step in which adsorbed CCHCHCHCC and adsorbed O react to give adsorbed CCCHCHCC and adsorbed OH on Mo(321) by RPBE//rev-vdW-DF2 -> activation energy relative to the separately adsorbed reactants 1.81 eV
fluorinated m-HfO2(-111) (18.3 F/nm²), one impact of a neutral 50 eV Ar atom, incidence ⊥ surface, F 1.14 Å off the incident axis at height 1.0 Å, Hf 1.30 Å off it at depth 0.5 Å, slab T = 0 K, depth from the top host atom (+ below, − above) by r2SCAN molecular dynamics (remark: one trajectory, not a mean) -> slab KE at t = 27.4 fs 8.73 eV, slab KE at t = 28.3 fs 9.35 eV, slab KE at t = 45.5 fs 19.54 eV, slab KE at t = 114.2 fs 18.11 eV, slab KE at t = 239.1 fs 13.91 eV, slab KE at t = 323.1 fs 14.53 eV
sodium in place of an titanium atom in amorphous Ti42Si8N50, site-averaged by RPBE on r2SCAN geometries (remark: not checked against measurements; a learned potential made the glass; other atoms move most in some hops; some hops don't start from their lowest state; only 2 sites gave a value; sites were chosen for an easy hop of the host's atom) -> Q − Q_self for the vacancy hop, with Ti as the self-diffusing atom (barrier difference less binding) -0.25 eV
an isolated pair of neutral Cd and Bi atoms, lowest electronic state found by scalar-relativistic r2SCAN -> E(next) − E(lowest) for the electron configurations found at R = 1.2 Å 0.94 eV, E(next) − E(lowest) for the electron configurations found at R = 1.3 Å 0.08 eV, E(next) − E(lowest) for the electron configurations found at R = 1.4 Å 0.74 eV, E(next) − E(lowest) for the electron configurations found at R = 2 Å 0.94 eV, E(next) − E(lowest) for the electron configurations found at R = 2.2 Å 0.45 eV, E(next) − E(lowest) for the electron configurations found at R = 2.4 Å 0.05 eV
Mo(110)/a-Al2O3/Mo(110), model's 2 Mo atoms bonded to six Mo and two O in the electrode in a stack by PBEsol on r2SCAN geometries (remark: atoms' shifts narrowly missed their lab check; one small model of the interface; the stack has a lower, rebuilt form) -> mean initial-state Mo 3d BE shift vs. the mean BE inside the electrode 0.22 eV, Mo 3d ΔBE (initial state, min) vs. the electrode-interior average 0.16 eV, maximum initial-state Mo 3d core-level shift relative to the mean line inside the electrode 0.29 eV
gas-phase cleavage of the parent ion SbO(OH)⁺ into the fragment ion Sb(OH)⁺ and atomic O by ωB97M-V//ωB97X-D3(BJ) (remark: not checked against measurements) -> reaction energy for dissociation at 0 K 2.94 eV
amorphous In-Ga-Zn-O (In:Ga:Zn = 1:1:2), Ga atom (bonded to 4 O; 2.87 Å from the defect) at interstitial H (charge -1; as H on metal; nearest metals Zn at 1.7 Å, In at 1.9 Å, Zn at 2.7 Å, Ga at 2.9 Å and Zn at 3.4 Å) by HSE06 on r2SCAN geometries (remark: such values missed their lab check; a learned potential made the glass; usually not the lowest form at this charge; includes a lasting rearrangement of the glass) -> nuclear quadrupole coupling constant C_Q of ⁷¹Ga 14.7 MHz
interstitial O near the interface of amorphous HfO2 on amorphous InGaZn4O7, 4.3 Å into the amorphous HfO2 from interface 1, bonded to 2 Hf + 1 O at charge +2, bonded to 3 Hf at charge -2 by HSE (remark: one site in one model) -> M_tot (spin) for charge state +1 1 μ_B, nearest-neighbor distance of the O atom, to O, charge state +1 1.295 Å, intrinsic atomic orbital (IAO) partial charge of O in charge state +1 -0.18 e, largest atomic Hirshfeld spin population, on O, charge state +1 0.50 μ_B
free-standing rutile (P42/mnm) TiO2(110) slab with 3 cation layers, nothing adsorbed on either face by PBEsol on r2SCAN+rVV10 geometries (remark: not checked against measurements) -> surface energy per unit area (mean of both faces) 0.8 J m-2, absolute value of the vacuum-level discontinuity across the film 0.00 eV
additional ruthenium atom in the amorphous W2N matrix, atom relaxed after insertion at the largest voids, unweighted mean over sites by PBEsol on r2SCAN geometries (remark: not checked against measurements; a learned potential made the glass) -> dissolution energy relative to bulk Ru 0.27 eV
one Au atom on free-standing monolayer h-BN with a six-atom hole (one ring) whose 6 rim atoms each carry one H, where it lands by r2SCAN+rVV10 (remark: this method missed its lab check) -> normal distance to the central plane of the 2D layer 1.86 Å
N-for-O substitution in amorphous Ga-Zn oxide with 5 Ga to every 1 Zn, O site, pre-defect bonds 1.80/1.83 Å to Ga and 2.03 Å to Zn, EF = EC, vs. ½N2 and ½O2 by r²SCAN (remark: a learned potential made the glass; not checked against measurements, and a related check on crystals missed; a single hole may be bound too weakly; one site in one model) -> formation energy of the defect in the 0 charge state 4.84 eV
Cl-adsorbed GaAs(110) (θ = 3.0 Cl/nm², initially adsorbate-free surface), 1.35 nm² slab cell by rev-vdW-DF2//r2SCAN+rVV10 (remark: a rebuilt layer, which a real surface needn't reach; r2SCAN+rVV10 missed its lab check on level shifts) -> E_vac(modified) − E_vac(unmodified), each relative to the potential deep in the slab 0.60 eV
bare Ru(0001) vs. a-SiO2 (4.1 OH/nm²), initial uptake of AlCl3 after the inhibitor (dimethylamino)trimethylsilane (100 Pa; a full layer wherever it stays), precursor pressure at the surface 10 Pa by transition-state theory on optB88-vdW//r2SCAN+rVV10 (no better than guessing on published processes) (remark: r2SCAN+rVV10 missed its lab check on sticking probabilities; first steps on ideal surfaces, not a film's selectivity; one patch of a glass that a learned potential made; the limits are for a further step that takes 1 s or no time; the reference surface relaxed to a lower form; the slab has a lower form; this approach missed its lab check on selectivity; uptake on Ru(0001) is rough; uptake on SiO2 may be too high) -> minimum log10 ratio of the uptake rate on Ru(0001) to that on SiO2 at 150 °C 3.3, minimum log10 ratio of the uptake rate on Ru(0001) to that on SiO2 at 250 °C 3.0, log10(uptake rate on Ru(0001) / uptake rate on SiO2) at 150 °C, upper limit 8.3, log10(uptake rate on Ru(0001) / uptake rate on SiO2) at 250 °C, upper limit 7.7
gas-phase reaction Zr(nBu)Cl3 → ZrHCl3 + C4H8, C4H8: 1-butene by PBE0-D3(BJ) -> size of the imaginary frequency along the reaction coordinate at the transition state 130 1/cm, C-H distance of the breaking bond at the TS 1.935 Å, Zr-C distance of the breaking bond at the TS 2.520 Å, dTS(Zr-H), forming bond 1.840 Å
corundum (alumina), C_O, charge +1, spin 1/2, about C1 symmetry, nucleus: Al with 6 O at 1.83 to 1.97 Å, 2.92 Å from the atom with the most spin by PBEsol on HSE06 geometries (remark: this charge is never the stable one; the isotropic part lacks core polarization) -> isotropic component of the aluminum-27 hyperfine interaction 18.9 MHz, ²⁷Al anisotropic hyperfine constant b (A∥ = a + 2b) 1.66 MHz
reaction B(SiCl3)Cl2⁺(g) → BCl2⁺(g) + SiCl3(g) by ωB97M-V//ωB97X-D3(BJ) (remark: not checked against measurements) -> reaction energy for dissociation at 0 K 1.10 eV
H/Si(100)-(2×1) at one H per dimer atom, reaction BCl3 → BCl2* + Cl*, 1.18 nm² supercell, gas pressure 10 Pa by transition-state theory on rev-vdW-DF2//r2SCAN+rVV10 (remark: this method missed its lab check on sticking probabilities; with estimated vibrations) -> log10(k/s⁻¹) from the adsorbed state at 250 °C -5.1
gaseous tris(dimethylamino)(methyl)silane (SiMe(NMe2)3), N atom (bonded to 2 C and Si; one of 3 alike), isolated-molecule calculation by r2SCAN on r2SCAN+rVV10 geometries -> net Bader charge of the nitrogen atom in the ground state -1.56 e, Q_Bader of N (final state, incl. core-hole charge) -1.32 e
one additional Na atom in an sp²-bonded amorphous BN network, q = +1, cell-to-cell mean by r²SCAN (remark: the glass is a bond-switching model) -> q_Bader(Na) at the migration saddle 0.86 e, N↑ − N↓ at the saddle point of migration 0 μ_B, nearest-neighbor distance of Na at the transition state of migration 2.25 Å, deformation energy of the glass at the diffusion transition state -1.04 eV
monoclinic HfO2 of space group P21/c doped with La (6.25% of cation sites) and Si (3.12% of cation sites), compensated by vacancies on 1.56% of O sites, stress-free, Hf29La2SiO63 SQS supercell, one configuration by r2SCAN+rVV10 -> CN_eff(La) 6.5, mean bond distance of La to its bonded neighbours 2.364 Å, CN_eff(Hf) 6.5, mean bond distance of Hf to its bonded neighbours 2.120 Å, CN_eff(Si) 4.0, mean bond distance of Si to its bonded neighbours 1.668 Å
amorphous InGaZnO4 (cooled at 3 K/ps), O atom (of a hydroxyl; neighbours In at 2.22 Å (which has 6 O), In at 2.25 Å (6 O), Zn at 2.32 Å (5 O); H at 0.976 Å; 0.98 Å from the defect) at interstitial H (charge +1; as a hydroxyl; nearest metals Zn at 2.3 Å, In at 2.7 Å, In at 2.7 Å, In at 2.8 Å and Zn at 3.0 Å), 1 eV broadening, energy scale calibrated to ZnO's measured peak by r2SCAN with a full core hole (remark: such values missed their lab check; a learned potential made the glass) -> O K-edge absorption onset at a cross section of 0.25 Mb 533.43 eV, center of gravity of the O K-edge absorption from 528 to 548 eV 538.99 eV, O K-edge XAS peak position (1st of 2 peaks) 535.6 eV, O K-edge photoabsorption peak location (no. 2 of 2) 539.3 eV
SiH2 adsorbed on bare Co(0001), coverage 1.19 per nm², intact by RPBE -> shortest interfacial Si-Co bond, adsorbate Si to substrate Co 2.25 Å
7-layer stack of BN in Ab Bc Ca Ab Bc Ca Ab stacking, atomic planes listed from the bottom, A/B/C for anions and a/b/c for cations by r2SCAN+rVV10 (remark: not checked against measurements) -> fraction of the VBM state localized on layer 6 from the bottom 0.00 %, fraction of the VBM state localized on layer 7 from the bottom 0.00 %, vacuum-aligned CBM at M (top-side vacuum reference) -1.074 eV, proportion of the conduction-band-edge state localised in layer 1 from the bottom 0.00 %, proportion of the conduction-band-edge state localised in layer 2 from the bottom 0.00 %, proportion of the conduction-band-edge state localised in layer 3 from the bottom 2 %